Computed values

Calculations on WCsOF5 (P1) with HSE06+D3 yield a formation energy of -2.79 eV/atom.

With DFT-PBEsol, we obtain for InAuTeSe (Pbam) a formation energy of -0.23 eV/atom.

With DFT-PBE, we obtain for Ag4Lu (I4/m) a formation energy of -0.22 eV/atom.

With r2SCAN+rVV10, we obtain for Au3Rb3P2 (R-3m) a formation energy of -0.55 eV/atom.